r2SCAN+rVV10 gives La2ReO4Cl2 (space group Cmmm, #65) a computed bandgap energy of 1.1 eV.
r2SCANh gives KGe2N3 (space group Cmc21) a computed bandgap energy of 3.2 eV.
r²SCAN predicts that TaMoS3 (space group P21/m, #11) has a magnetization M of 0.0 Bohr magnetons per atom.
HSE predicts that NiHfO3 (space group R3c) has a computed smallest direct band-gap energy Eg,dir of 5.29 eV, a density of 8.44 g/cm³ and a decomposition energy ΔEd (compound minus competing phases) of 48 meV per atom.
r2SCAN+rVV10 predicts that RbGa5 (space group Pmn21, #31) has an atomic volume of 24 Å^3/atom.
HSEsol predicts that Mg31BAsSe31 (space group R3m, #160) has a computed bandgap energy of 2.6 eV.
r2SCAN+U gives cobalt sesquioxide (space group Fddd, #70) a magnetization M of 0.0 Bohr magnetons per atom.
r²SCAN predicts that titanium disilicide(110) surface (space group I41/amd, #141) has a WF of 4.2 eV. Measurements on TiSi2 (Fddd) find a work function of 3.95 eV.
r2SCAN+U predicts that vanadia (space group P21/c, #14) has a density of 3.22 g/cm³ and a decomposition energy ΔEd (compound minus competing phases) of 15 meV per atom. Experimentally, V2O5 (shcherbinaite, Pmmn) has a density of 3.36 g/cm³ (synthetic).
r²SCAN gives CoRuCu (space group P3m1) (remark: the magnetic order is undecided) a highest magnetic moment on any atom of 1.99 μB, a spontaneous magnetization of 0.00 T, an absolute spin polarisation at the Fermi level of 0.00 % and an energy advantage of parallel spin alignment over the best alternative arrangement of -1 meV per magnetic atom.
r²SCAN predicts that W4ReSi10 (space group Immm, #71) has a density of 9.98 g/cm³, a decomposition energy ΔEd (compound minus competing phases) of 31 meV per atom, an atomization energy per atom of 6.04 eV per atom and a total DOS at the Fermi energy of 0.19 per eV per atom.
r²SCAN predicts that CaN7 (space group C2/m, #12) has an atomic volume of 22 Å^3/atom.
r²SCAN predicts that the (10-12) surface of Hf2BN (space group P63/mmc) has a surface energy σ of 2.4 J/m^2.
GGA-PBEsol gives BaNi2Pt6HgSi8 (space group P1, #1) a shear modulus of 53 GPa and a Young's modulus of 141 GPa.
r2SCAN+rVV10 gives Sr20Ag33 (space group Cm, #8) an atomic volume of 28 Å^3/atom.
r²SCAN predicts that Y6Mg3O2N2Se6F2(111) surface (space group P-1, #2) (remark: on (111), next to N and Y) has a kinetic barrier to dissociative adsorption of H2 gas with the r2SCAN meta-GGA of 0.35 eV, a ΔE‡_diss(H2*, r²SCAN) of 0.49 eV, a transition-state energy ETS for dissociative adsorption of H2 (r²SCAN) of 0.35 eV and a final-state energy for H2 dissociation onto adjacent sites (r2SCAN) of 0.04 eV.
HSE predicts that BaTbCuSeS2 (space group Pnma, #62) (remark: 4f levels left out) has a computed smallest direct band-gap energy Eg,dir of 1.95 eV and a computed band gap with SOC of 1.93 eV.
r2SCAN+rVV10 predicts that Hf15Ti4C16As4 (space group P63mc) has an atomic volume of 13 Å^3/atom.
r2SCAN+rVV10 gives FeSb8(BF4)7F36 (space group Cm, #8) a density of 3.77 g/cm³, a decomposition energy ΔEd (compound minus competing phases) of 50 meV per atom and an atomization energy per atom of 4.20 eV per atom.
r²SCAN predicts that a neutral bismuth vacancy in bismuth oxysulphide (space group Pnnm, #58) (Bi-rich) has a defect formation energy of 3.8 eV.
r²SCAN predicts that In(SeO4)(OH) (space group Pnma, #62) has an atomic volume of 13 Å^3/atom.
r2SCAN+rVV10 predicts that GdBi7MnGe7Te20 (space group Cm, #8) has an atomic volume of 31 Å^3/atom.
r2SCAN+rVV10 gives MgSi4C4O (space group P-3m1) a magnetization M of 0.0 Bohr magnetons per atom.
r²SCAN predicts that NaMn7Ir6As (space group P4/nmm) has a magnetization M of 0.0 Bohr magnetons per atom.